Computed values

[HSE] SiO2:N on Si(001), Si dangling bond (backed by three Si, a centre of the Pb family) near the interface, 1.0 Å from interface 1 on the Si side (remark: one site in one model; this method failed its lab check): vertical charge transition level above the Si VBM (charge 0 → -1) = 1.33 eV, E(q = -1, geometry of q = 0) − E(q = -1, relaxed geometry) = 0.28 eV, vertical charge transition level above the Si VBM (charge -1 → 0) = 0.55 eV, E(q = 0, geometry of q = -1) − E(q = 0, relaxed geometry) = 0.50 eV, configuration coordinate displacement ΔQ for the 0/-1 transition = 3.2 amu^½ Å